Calculated properties

otherwise hydrogen-terminated Si(110) surface, band of the bend of SiH bonded to three Si (4 modes per cell) at the reacting site after the step SiH2Cl* → SiH* + HCl(g) (at two bonded surface atoms (Si-SiH2Cl and Si-H)), A_cell = 1.3 nm² by r²SCAN+rVV10 (remark: the product may have lower forms) → intensity-weighted centroid of the harmonic frequencies 624 cm-1, ν̃_harm with H replaced by ²H 469 cm-1
amorphous SiO2 with 4.1 OH per nm², gain peak (mostly the C-H stretch of CH bonded to two C) in the infrared difference spectrum (after less before, reacting groups only, field normal to the surface, 20 cm-1 line width) of the step O-H* + SiPh(OMe)3 → O-SiPh(OMe)2* + MeOH, 1.5 nm² cell by r²SCAN+rVV10 (remark: such values missed their lab check in r2SCAN+rVV10; one small patch, and a learned potential made the glass; the product may have lower forms) → harmonic wavenumber 3166 cm-1